Calculated properties

- zinc-blende ZnO, iron substituting for zinc, 1 in 16: optB88-vdW (remark: doubtful: the moment doesn't fit the electron count, so bands are partly filled on this k-mesh) net spin magnetisation per cell 4.407 Bohr magnetons, largest atomic spin magnetic moment 3.629 Bohr magnetons
- SrMnCr2O8 (space group P-3), W substituting for Cr, 1 in 6: AM05 (remark: not the ground state) net spin magnetisation per cell 15 Bohr magnetons, largest atomic spin magnetic moment 4.156 Bohr magnetons
- rutile-type NiF2, oxygen substituting for fluorine, 1 in 16: PBEsol net spin magnetisation per cell 1 Bohr magnetons, largest atomic spin magnetic moment 1.663 Bohr magnetons
- VNCl4 (space group P-1, no. 2), neutral nitrogen vacancy defect, 36-atom cell: rVV10 net spin magnetisation per cell 1 Bohr magnetons, largest atomic spin magnetic moment 0.897 Bohr magnetons
- indium gallium sulfide InGaS3 (space group P61, no. 169), molybdenum substituting for gallium, 1 in 6: r2SCAN net spin magnetisation per cell 1 Bohr magnetons, largest atomic spin magnetic moment 0.671 Bohr magnetons
- β-Co2P2O7, zinc substituting for cobalt, 1 in 6: r2SCAN net spin magnetisation per cell 15 Bohr magnetons, largest atomic spin magnetic moment 2.679 Bohr magnetons
- InGa6AlN8 (space group F-43m), neutral N vacancy (next to 3 Ga and 1 In), 32-atom cell: LDA (remark: doubtful: the moment doesn't fit the electron count, so bands are partly filled on this k-mesh) net spin magnetisation per cell 0.553 Bohr magnetons, largest atomic spin magnetic moment 0.050 Bohr magnetons
- strontium hafnium titanium oxide Sr2HfTiO6 (space group C2/m, no. 12), neutral hafnium-on-strontium antisite, 30-atom cell: r2SCAN net spin magnetisation per cell 2 Bohr magnetons, largest atomic spin magnetic moment 0.675 Bohr magnetons
- strontium ruthenium nickel oxide SrRuNiO6 (space group P312, no. 149), manganese substituting for ruthenium, 25% Mn: HSE06 net spin magnetisation per cell 7 Bohr magnetons, largest atomic spin magnetic moment 2.154 Bohr magnetons
- SbGaS2Te (space group Cc, no. 9), iodine substituting for tellurium, 1 in 6: LDA net spin magnetisation per cell 1 Bohr magnetons, largest atomic spin magnetic moment 0.578 Bohr magnetons
- rubidium thorium lead sulfide Rb2ThPbS4 (space group P2/m, no. 10), neutral lead-on-thorium antisite, 32-atom cell: r²SCAN+rVV10 (remark: doubtful: the moment doesn't fit the electron count, so bands are partly filled on this k-mesh) net spin magnetisation per cell 1.495 Bohr magnetons, largest atomic spin magnetic moment 0.175 Bohr magnetons
- Ga3PAs2 (space group P3m1, no. 156), neutral arsenic vacancy defect (site 1 of 4), 36-atom cell: PBEsol (remark: doubtful) net spin magnetisation per cell 0.500 Bohr magnetons, largest atomic spin magnetic moment 0.053 Bohr magnetons
- MgC2 (space group P42/mnm), Ta substituting for Mg, 1 in 16: LDA net spin magnetisation per cell 0.996 Bohr magnetons, largest atomic spin magnetic moment 0.466 Bohr magnetons
- tetragonal SrHfO3, copper substituting for hafnium, 1 in 6: r²SCAN+rVV10 net spin magnetisation per cell 1 Bohr magnetons, largest atomic spin magnetic moment 0.599 Bohr magnetons
- Fr2TaOCl5 (space group I4mm), Te substituting for Cl (site 2 of 2), 1 in 20: r²SCAN+D3(BJ)-ATM net spin magnetisation per cell 1 Bohr magnetons, largest atomic spin magnetic moment 0.527 Bohr magnetons
- Ga4Al4PAs7 (space group R3, no. 146), tin substituting for aluminum (site 2 of 2), 1 in 8: PBEsol (remark: doubtful) net spin magnetisation per cell 0.436 Bohr magnetons, largest atomic spin magnetic moment 0.041 Bohr magnetons